Computed values

ordered PbSn₂S₀.₅Se₂.₅ (space group Cm, #8), -1.5% uniaxial strain along [001], other dimensions held
functional: HSE06@PBE
remark: doubtful: the step to a band edge, which was taken from another method's bands, may not hold here
calculated E_g (direct): 0.337 eV

Al₃P₂As (space group I-4m2, #119)
functional: GW (G0W0 from PBEsol)
calculated E_g (direct): 2.547 eV

ordered CsGeBr₁.₅I₁.₅ (space group Cm, #8), -1.2% biaxial strain in the (001) plane
functional: DFT (LDA)
calculated E_g (direct): 0.391 eV

Ga2SeS, sheet, +1% biaxial strain in its plane
functional: DFT-PBE
calculated E_g (direct): 1.936 eV